Computed values

[r2SCAN] CuGa6Ni (Cmmm): states at the Fermi level = 0.29 per eV per atom
[r2SCAN] NaO8PdS2 (C2/m): mean Bader basin volume (Na) = 9.0 Å³, mean Bader basin volume (Pd) = 12.4 Å³, mean Bader basin volume (S) = 3.7 Å³, mean Bader basin volume (O) = 15.1 Å³
[r2SCAN] Ag2Ga6Mg (P2_1/c): volume = 19 Å³ per atom
[r²SCAN+rVV10] C21H12 (R3c): hole mass (along c) = 2.7 m_e